{"compound": "amorphous SiO2 of low density", "system": "one Ar atom, at one cell's lowest site, centred 3.45 Å from the nearest atom of the undisturbed glass, closest contact Ar to O 3.46 Å, at rest", "method": "r2SCAN+rVV10", "remark": "the glass is a bond-switching model", "net atomic charge on Ar (Bader) [e]": 0.00, "maximum atomic displacement of the glass [Å]": 0.03, "ΔE_strain of the amorphous host [eV]": 0.00}
{"compound": "organosilicate glass (SiCOH) with one methyl group to each Si (modelled as Si22C22O33H66)", "system": "one Ar atom, at one cell's bottleneck, centred 2.17 Å from the nearest atom of the undisturbed glass, closest contact Ar to H 2.64 Å, at the transition state", "method": "r2SCAN+rVV10", "remark": "the glass is a bond-switching model", "net atomic charge on Ar (Bader) [e]": -0.01, "maximum atomic displacement of the glass [Å]": 1.12, "ΔE_strain of the amorphous host [eV]": 0.28}